Calculated properties

At the mTASK level, ZnSiN₂ (zinc silicon nitride) (R3m, #160) shows a calculated Eg of 1.9 eV.

According to DFT (PBEsol), Zr₂GeC (R3m, #160) (on the lattice of Ti2GeC) has a density of states within about 0.2 eV of the Fermi energy of 0.370 states/eV per atom and an average electron speed at the Fermi level of 5.303 10⁵ m/s.

At the r2SCAN meta-GGA level, VFeCoGa (F4̄3m, #216) (-0.8% biaxial strain in the (001) plane) shows a density of states within about 0.2 eV of the Fermi energy of 0.601 states/eV per atom, an average electron speed at the Fermi level of 1.958 10⁵ m/s, a spin polarization ratio near the Fermi energy of 65.78 %, a highest spin magnetic moment among all atomic sites of 1.065 μB, an elastic strain energy of 0.738 meV/atom and an average in-plane stress (σxx + σyy)/2 (tensile > 0) of -1.291 GPa.

At the HSE06 hybrid DFT level, TiCd₂Sn (P4/mmm, #123) (on the lattice of TiAu2Sn) shows a density of states within about 0.2 eV of the Fermi energy of 0.271 states/eV per atom and an average electron speed at the Fermi level of 6.963 10⁵ m/s.

At the HSE06 hybrid DFT level, PbC₂Si₅ (Cm, #8) shows a calculated Eg of 0.0 eV.

According to PET-OMAD-S (machine-learned potential), HfZrTa₂Si₂ (I4mm, #107) has a C44 of 80.95 GPa and a Hill-averaged Poisson ratio of 0.363.

According to r2SCAN meta-GGA, ReFeB2 (Amm2) has a crystallographic density Dx of 12.02 g/cc, a mean distance to the closest neighbouring atom of 2.023 Å, an a-axis length of 3.026 Å, a lattice parameter b of 3.010 Å, a lattice parameter c of 8.001 Å and an average distance from the Re site to its 7 nearest neighbors of 2.263 Å.

According to HSE06 hybrid DFT, Ti₃Pd (Pm3̄n, #223) has a mean atomic volume of 16 A^3/atom.

At the DFT (PBEsol) level, In6PAs4Sb (P3m1) (remark: without LO-TO splitting) shows an ω_max(Γ) of 299 cm^-1.

At the r2SCAN+D3(BJ)-ATM level, K2YBiSe4 (P2/m) shows a direction-averaged optical dielectric constant of 6.228 and a static refractive index n(0) averaged over directions of 2.496.

At the PET-MAD-S 1.6 (machine-learned potential) level, LiSr₂CuBi₂ (P6̄m2, #187) shows a C44 of 24.90 GPa, a Hill-averaged Poisson ratio of 0.203, a longitudinal sound velocity vl (polycrystalline) of 3.311 km/s, a transverse acoustic velocity vT in polycrystalline form of 2.021 km/s and an elastic Debye temperature θD of 217.1 K.

At the PBEsol+DMFT level, Cr3N (P6322) shows a largest paramagnetic-state d-shell local moment at long times of 0.381 μB, a largest unscreened (instantaneous) d-shell local moment of 2.063 μB and a quasi-particle mass in units of the bare band mass of 1.484.

At the r2SCAN meta-GGA level, NbWMoSi₆ (Fmm2, #42) shows a formation energy from the elements of -0.4 eV/atom.

At the PET-MAD-S 1.6 (machine-learned potential) level, Ta₂WMo (P4mm, #99) (remark: without LO-TO splitting) shows an ω_max(Γ) of 215 cm^-1.

According to r2SCAN meta-GGA, Na₃O₄F (I4/mmm, #139) (remark: without LO-TO splitting) has an ω_max(Γ) of 1209 cm^-1.

At the DFT (PBEsol) level, Rb₂ZrCl₄Br₂ (I4/m, #87) (remark: doubtful) shows an effective mass of electrons of 1.87 m0.

At the HSE06 hybrid DFT level, AlIn3N2PAs (P1) shows a longest In–neighbour distance in the first coordination sphere of 2.212 Å.

According to SevenNet-l3i5 (machine-learned potential), Mg₂TiZn₆ (P6/mmm, #191) has a formation energy from the elements of -0.1 eV/atom.

At the SevenNet-l3i5 (machine-learned potential) level, CrMo₂Co₆Zn₃ (Cmmm, #65) (on the lattice of CrMo2Ir6Zn3) shows a softest optical mode frequency at q = 0 (negative if unstable) of 39.15 cm^-1.

At the r2SCAN+D3(BJ) level, HfTh₂O₃I₆ (Cm, #8) shows an average distance between Th and its 3 nearest neighbours of 2.353 Å and an average distance between Hf and its 3 nearest neighbours of 2.088 Å.

At the r2SCAN meta-GGA level, Ca₂SeF₂ (I4/mmm, #139) shows a mean atomic volume of 17 A^3/atom.

According to DFT (PBEsol), K₂AlGaTe₄ (I4̄2m, #121) has a formation energy from the elements of -0.7 eV/atom.

At the DFT-LDA level, MnCoAl (P4/nmm, #129) shows a density of states within about 0.2 eV of the Fermi energy of 0.963 states/eV per atom, a spin polarization ratio near the Fermi energy of -35.11 % and a highest spin magnetic moment among all atomic sites of 1.223 μB.

At the LDA (VWN) level, Hf2Si (I4/mcm) shows a density of states within about 0.2 eV of the Fermi energy of 0.425 states/eV per atom.